DFT results

* quartz-type GeO$_{2}$, phosphorus–vacancy complex (P$_{Ge}$–V$_{Ge}$): HSE (remark: P_Ge–v_Ge can rearrange into a lower defect; v_Ge can rearrange into a lower defect) binding energy (positive if they attract) (P_Ge(+1) + v_Ge(-2) → P_Ge–v_Ge(-1)) 2.08 eV
* baddeleyite-type HfO$_{2}$, tungsten–hydrogen complex (W$_{Hf}$–H$_{i}$): HSE (remark: some electrons of W_Hf–H_i(-3) may be the host's own; some electrons of W_Hf(-3) may be the host's own) binding energy (positive if they attract) (Fermi level at the conduction band's bottom) 0.17 eV
* rutile (TiO$_{2}$), magnesium–vacancy complex (Mg$_{Ti}$–V$_{O}$): r²SCAN (remark: sensitive to the host's soft mode) binding energy (positive if they attract) (Mg_Ti(-2) + v_O(+2) → Mg_Ti–v_O(0)) 0.27 eV
* monoclinic ZrO2 (space group P21/c), Ge on Zr's site next to Ti on Zr's site: r²SCAN binding energy (positive if they attract) (Ge_Zr(+1) + Ti_Zr(0) → Ge_Zr–Ti_Zr(+1)) 0.31 eV, binding energy (positive if they attract) (Ge_Zr(0) + Ti_Zr(0) → Ge_Zr–Ti_Zr(0)) 0.18 eV, binding energy (positive if they attract) (Ge_Zr(-2) + Ti_Zr(0) → Ge_Zr–Ti_Zr(-2)) 0.22 eV, binding energy (positive if they attract) (Ge_Zr(-2) + Ti_Zr(-1) → Ge_Zr–Ti_Zr(-3)) -0.11 eV
* α-Al2O3 (space group R-3c), N on O's site next to a vacancy of Al: r²SCAN (remark: N_O–v_Al can rearrange into a lower defect; v_Al can rearrange into a lower defect) binding energy (positive if they attract) (N_O(0) + v_Al(0) → N_O–v_Al(0)) 3.11 eV, binding energy (positive if they attract) (N_O(0) + v_Al(-1) → N_O–v_Al(-1)) 2.15 eV, binding energy (positive if they attract) (N_O(0) + v_Al(-3) → N_O–v_Al(-3)) 0.17 eV
* wurtzite GaN (space group P63mc), C on N's site next to Si on Ga's site: HSE (remark: the host may rearrange around C_N(+3)) binding energy (positive if they attract) (Fermi level at the valence band's top) -0.13 eV
* bixbyite In2O3 (space group Ia-3), F on O's site next to Hf on In's site: HSE binding energy (positive if they attract) (Fermi level at the host's own trapped hole's level) -0.49 eV, binding energy (positive if they attract) (Fermi level at mid-gap) -0.49 eV, binding energy (positive if they attract) (Fermi level at the conduction band's bottom) -0.49 eV, binding energy (positive if they attract) (between neutral defects) -0.49 eV
* HfSiO$_{4}$ (space group I4$_{1}$/amd), fluorine–vacancy complex (F$_{O}$–V$_{Hf}$): HSE (remark: the host may rearrange around F_O–v_Hf(+1)) binding energy (positive if they attract) (F_O(+1) + v_Hf(0) → F_O–v_Hf(+1)) 1.36 eV
* cubic Y$_{2}$O$_{3}$, hafnium–oxygen complex (Hf$_{Y}$–O$_{i}$): HSE binding energy (positive if they attract) (Fermi level at the host's own trapped hole's level) -0.61 eV, binding energy (positive if they attract) (Fermi level at mid-gap) 0.55 eV, binding energy (positive if they attract) (Fermi level at the conduction band's bottom) -0.05 eV, binding energy (positive if they attract) (between neutral defects) 3.01 eV
* alpha-quartz SiO$_{2}$ (space group P3$_{2}$21), boron–fluorine complex (B$_{Si}$–F$_{i}$): HSE (remark: B_Si–F_i(-2) is lower with its parts further apart; B_Si–F_i can rearrange into a lower defect; F_i can rearrange into a lower defect) binding energy (positive if they attract) (Fermi level at the conduction band's bottom) -1.48 eV
* hexagonal BN, boron–carbon complex (B$_{N}$–C$_{N}$): r²SCAN binding energy (positive if they attract) (B_N(0) + C_N(0) → B_N–C_N(0)) 0.88 eV, binding energy (positive if they attract) (B_N(0) + C_N(-1) → B_N–C_N(-1)) 0.23 eV, binding energy (positive if they attract) (B_N(-1) + C_N(-1) → B_N–C_N(-2)) -1.11 eV
* 2H-MoS$_{2}$, chlorine–niobium complex (Cl$_{S}$–Nb$_{Mo}$): HSE binding energy (positive if they attract) (Fermi level at the valence band's top) 0.71 eV, binding energy (positive if they attract) (Fermi level at mid-gap) 0.71 eV, binding energy (positive if they attract) (Fermi level at the conduction band's bottom) 0.23 eV, binding energy (positive if they attract) (between neutral defects) 1.60 eV
* wurtzite AlN (space group P63mc), C on N's site next to Li on Al's site: HSE (remark: C_N–Li_Al can rearrange into a lower defect) binding energy (positive if they attract) (Fermi level at mid-gap) -0.41 eV, binding energy (positive if they attract) (Fermi level at the conduction band's bottom) -1.63 eV, binding energy (positive if they attract) (between neutral defects) 1.14 eV
* beta-Si$_{3}$N$_{4}$, boron–hafnium complex (B$_{Si}$–Hf$_{Si}$): HSE (remark: some electrons of B_Si–Hf_Si(-3) may be the host's own; some electrons of Hf_Si(-2) may be the host's own) binding energy (positive if they attract) (B_Si(-1) + Hf_Si(-2) → B_Si–Hf_Si(-3)) -0.45 eV
* GaAs, oxygen–vacancy complex (O$_{As}$–V$_{As}$): r²SCAN (remark: O_As–v_As(-2) can rearrange into a lower defect; the host may rearrange around O_As–v_As(-2); O_As–v_As can rearrange into a lower defect; the host may rearrange around O_As(-1); v_As can rearrange into a lower defect) binding energy (positive if they attract) (O_As(-1) + v_As(-1) → O_As–v_As(-2)) 0.72 eV
* hexagonal La2O3 (space group P-3m1), Ge on La's site next to Zr on La's site: HSE (remark: Ge_La–Zr_La(0) has rearranged away from the named sites; the host may rearrange around Ge_La–Zr_La(0)) binding energy (positive if they attract) (Ge_La(-1) + Zr_La(+1) → Ge_La–Zr_La(0)) 0.53 eV
* Si, bismuth–chlorine complex (Bi$_{Si}$–Cl$_{i}$): r²SCAN (remark: Bi_Si–Cl_i(+2) is lower with its parts further apart) binding energy (positive if they attract) (Bi_Si(+1) + Cl_i(+1) → Bi_Si–Cl_i(+2)) -0.44 eV
* CuAu-I ordered InGaAs$_{2}$ (space group P$\bar{4}$m2), beryllium–sulfur complex (Be$_{Ga}$–S$_{As}$), compositionally ordered alloy: r²SCAN binding energy (positive if they attract) (Be_Ga(-1) + S_As(+1) → Be_Ga–S_As(0)) 0.40 eV
* β-Ga$_{2}$O$_{3}$ (space group C2/m), beryllium–magnesium complex (Be$_{Ga}$–Mg$_{Ga}$): HSE (remark: the host may rearrange around Be_Ga–Mg_Ga(+1)) binding energy (positive if they attract) (Be_Ga(+1) + Mg_Ga(0) → Be_Ga–Mg_Ga(+1)) 0.74 eV
* Ge, boron–antimony complex (B$_{Ge}$–Sb$_{Ge}$): HSE binding energy (positive if they attract) (Fermi level at the valence band's top) 0.40 eV, binding energy (positive if they attract) (Fermi level at mid-gap) 0.40 eV, binding energy (positive if they attract) (Fermi level at the conduction band's bottom) 0.40 eV, binding energy (positive if they attract) (between neutral defects) 1.15 eV
* 4H-SiC (space group P63mc), P on C's site next to interstitial C: HSE (remark: P_C–C_i(0) is lower with its parts further apart) binding energy (positive if they attract) (P_C(+1) + C_i(-1) → P_C–C_i(0)) 0.54 eV
* InGaZnO$_{4}$ (space group P2/m), tin–vacancy complex (Sn$_{In}$–V$_{In}$), compositionally ordered alloy: HSE binding energy (positive if they attract) (Fermi level at mid-gap) 1.22 eV, binding energy (positive if they attract) (Fermi level at the conduction band's bottom) 1.22 eV
* Si$_{2}$N$_{2}$O (space group Cmc2$_{1}$), vacancy–vacancy complex (V$_{N}$–V$_{Si}$): HSE (remark: v_N–v_Si can rearrange into a lower defect; v_N can rearrange into a lower defect; v_Si can rearrange into a lower defect) binding energy (positive if they attract) (v_N(+1) + v_Si(0) → v_N–v_Si(+1)) 2.75 eV, binding energy (positive if they attract) (v_N(+1) + v_Si(-1) → v_N–v_Si(0)) 4.68 eV
* alpha-SnO (space group P4/nmm), potassium–vacancy complex (K$_{Sn}$–V$_{Sn}$): HSE binding energy (positive if they attract) (Fermi level at the valence band's top) -0.12 eV, binding energy (positive if they attract) (Fermi level at mid-gap) -0.12 eV, binding energy (positive if they attract) (Fermi level at the conduction band's bottom) -0.12 eV, binding energy (positive if they attract) (between neutral defects) -0.12 eV